Simulation summary

Q: What does optB88-vdW//r²SCAN+rVV10 give for an inhibitor layer of pinacolborane (bound by HBpin → BC6H12O2* + ½ H2) on clean W(110) (lateral cell area: 1.48 nm²) (remark: r2SCAN+rVV10 missed its lab check on layers' densities and losses; this form may be reached only by further steps)?
A: The saturation uptake per unit area, until sites run out or further molecules gain over 1.9 eV less than the first is 2.7 molecules per nm².

Task: estimate the r²SCAN+rVV10 result for an inhibitor layer of trimethylamine (bound by NMe3 → NMe3*) on a-Al2O3 (7.2 OH/nm²) (lateral cell area: 1.11 nm²) (remark: this method missed its lab check on layers' densities and losses; another form might fill its gaps; one patch of a glass that a learned potential made; the slab has a lower form; this layer may not form).
Answer: saturation uptake per unit area, until sites run out or further molecules gain over 0.5 eV less than the first 0.9 molecules per nm²